According to DFT-PBEsol, HgBaAsH in P4/nmm (-1.5% equibiaxial strain in (001), other strain components zero) has a lowest zone-centre optic mode frequency (negative when imaginary) of 42.51 cm-1.
According to DFT-HSE06, SrCu in Cmcm has a lowest zone-centre optic mode frequency (negative when imaginary) of 93.10 cm-1.
According to DFT-r2SCAN, the indium aluminum oxide InAlO3 in R-3 has a lowest zone-centre optic mode frequency (negative when imaginary) of 148.4 cm-1, a mean κ_lat (T = 300 K) of 13.35 W/(m K), a phonon thermal conductivity perpendicular to the c-axis at 300 K of 12.72 W/(m K), a c-axis lattice thermal conductivity at 300 K of 14.61 W/(m K) and an isotropic average of the lattice thermal conductivity tensor at 300 K in the absence of isotopic disorder of 13.37 W/(m K).
According to DFT-r2SCAN, Rh2PtCu3 in Amm2 (+6.75% shear strain between [100] and [010]) has a lowest zone-centre optic mode frequency (negative when imaginary) of 111.0 cm-1.
According to r2SCAN+rVV10, 1T-silicon ditelluride (+2.4% equibiaxial strain in (0001), other strain components zero) has a lowest zone-centre optic mode frequency (negative when imaginary) of 75.78 cm-1.
At the DFT-HSE06 level, L21 Co2MnSi ((110) biaxial strain, ε = +4.5%) shows a lowest zone-centre optic mode frequency (negative when imaginary) of 208.3 cm-1.
According to DFT-HSE06, the potassium magnesium hydride K2MgH4 in I4/mmm has a lowest zone-centre optic mode frequency (negative when imaginary) of 111.1 cm-1.
According to r2SCAN+D3(BJ)-ATM, the lanthanum hafnium niobium oxide LaHfNbO6 in P-31c has a lowest zone-centre optic mode frequency (negative when imaginary) of 66.58 cm-1, an average high-frequency dielectric constant of 4.320, a zero-frequency electronic refractive index (directional average) of 2.078 and a Δn (ne − no) of -0.180.